Ir1 Sn1 Zr1 [F-43m, #216]; DFT-r2SCAN; energy of formation -0.8 eV/atom